cyclo[C(CH2CH3)(O)CHCHCHCH] adsorbed on Ir(111) by RPBE//rev-vdW-DF2 (remark: the same calculation in rev-vdW-DF2 missed its lab check) -> ΔEf (vs. CH4(g), H2O(g), H2(g)) 8.39 eV
rhombohedral ZrCl in R-3m, DFT-r2SCAN optimised crystal structure by HSE06 (remark: without dispersion, so weakly bound layers or chains may lie too far apart; the lattice has imaginary phonons at 295 K in one or more functionals) -> average Fermi velocity 2.23 ×10⁵ m/s
hexagonal BaPtSb in P-6m2, DFT-r2SCAN optimised crystal structure by PBEsol + Boltzmann transport with a constant mean free path (remark: the same calculation in r2SCAN missed its lab check; without dispersion, so weakly bound layers or chains may lie too far apart; so anisotropic that a polycrystal's value can lie far from the mean) -> low-field Hall coefficient R0 for H ∥ a at T = 295 K 7.07 ×10⁻¹⁰ m³/C, initial slope dρ_H/dB of the ordinary Hall resistivity at 295 K for B ∥ c (negative if electron-like) 5.45 ×10⁻¹⁰ m³/C, direction-averaged ordinary low-field Hall coefficient RH at 295 K (negative for electrons) 6.53 ×10⁻¹⁰ m³/C
HfOF2 in the amorphous phase, reaction Hf(CH3)3* + F* → Hf vacancy + HfF(CH3)3(g) at a top Hf atom (originally bonded to 6 F), 1.39 nm^2 surface supercell by ωB97M-V//r²SCAN+rVV10 (remark: not checked against measurements; one site of one small amorphous model) -> desorption energy of the volatile etch product 2.63 eV